First-principles data

- monoclinic Bi$_{2}$InS$_{4}$Cl (space group C2/m, monoclinic): r2SCAN bulk modulus K 30 GPa
- tetragonal MgPdGa intermetallic (space group I4mm, tetragonal): PET-OMat-S (machine-learned potential) bulk modulus K 84 GPa
- tetragonal Ba$_{2}$CdSe$_{2}$F$_{2}$ (space group P-4m2, tetragonal): PET-MAD-S 1.6 (machine-learned potential) bulk modulus K 46 GPa
- Ag2IrBr6 (space group R-3): r2SCAN+D3(BJ) bulk modulus K 23 GPa
- tetragonal magnesium lithium aluminum telluride Mg$_{2}$LiAlTe$_{4}$ (space group I-42m, tetragonal): SevenNet-0 (machine-learned potential) bulk modulus K 30 GPa
- tetragonal hafnium vanadium nitride HfV$_{2}$N (space group P4/nmm, tetragonal): PBEsol (remark: doubtful: the cell is unstable against strain in DFT) bulk modulus K 228 GPa
- tetragonal CoPt intermetallic (space group P4/nmm, tetragonal): PBEsol bulk modulus K 258 GPa
- rhombohedral TiSHI (space group R3m, rhombohedral): rVV10 bulk modulus K 47 GPa
- Er2CF2 (space group P-3m1): SevenNet-0 (machine-learned potential) (remark: doubtful: it relaxed to a cell whose proportions differ from the given one's by over 8%) bulk modulus K 84 GPa
- monoclinic Si$_{3}$O$_{4}$ (space group P2$_{1}$/c, monoclinic): r2SCAN+rVV10 bulk modulus K 161 GPa
- tetragonal Ni$_{5}$Co$_{2}$Sn intermetallic (space group I4/mmm, tetragonal): MACE-MPA-0 (machine-learned potential) bulk modulus K 183 GPa
- Sc3Ti5C8 (space group R-3m): PET-OMat-S (machine-learned potential) bulk modulus K 202 GPa
- trigonal vanadium molybdenum nitride V$_{3}$MoN$_{2}$ (space group P3m1, trigonal): PBEsol bulk modulus K 262 GPa
- Zr2IrCo3Si4 (space group P-4m2): PET-OMat-S (machine-learned potential) bulk modulus K 185 GPa
- MgInAlTe4 (space group I-4): LDA bulk modulus K 33 GPa
- orthorhombic Au$_{7}$Cu intermetallic (space group Fmmm, orthorhombic): PET-OMat-S (machine-learned potential) bulk modulus K 132 GPa
- monoclinic LuScGe$_{2}$O$_{7}$ (space group C2, monoclinic): PBEsol bulk modulus K 138 GPa
- monoclinic Cs$_{6}$H$_{2}$ClF$_{3}$ (space group Cm, monoclinic): PBEsol bulk modulus K 16 GPa
- orthorhombic TiTa$_{2}$NiAl$_{8}$ intermetallic (space group Fmmm, orthorhombic), Fmmm site ordering, fraction of unlike pairs = 100%: PET-OMat-S (machine-learned potential) bulk modulus K 121 GPa
- orthorhombic Mg$_{2}$Zn$_{3}$S$_{2}$Se$_{3}$ (space group Imm2, orthorhombic): r2SCAN bulk modulus K 63 GPa
- tetragonal copper zirconium phosphide CuZrP$_{2}$ (space group P4/nmm, tetragonal): PBEsol bulk modulus K 150 GPa
- NbCr3C4 (space group Fmm2): PET-OMat-S (machine-learned potential) bulk modulus K 328 GPa
- Be3HgTe4 (space group P-43m): SevenNet-0 (machine-learned potential) bulk modulus K 51 GPa
- Pb2Ti2O5 (space group P4/mmm): r2SCAN bulk modulus K 113 GPa